DFT results

cubic boron nitride, complex of a N vacancy defect and a Mg-on-B substitution (VN–MgB), charge -1, spin 1/2, about Cs symmetry, nucleus: B with 3 N at 1.54 to 1.55 Å, with the most spin by r2SCAN on HSE06 geometries (remark: in a test radical the isotropic part was over 25% off the all-electron value) → ¹¹B isotropic HFCC 289 MHz, dipolar hyperfine coupling T of ¹¹B (A∥ = a_iso + 2T) 41.2 MHz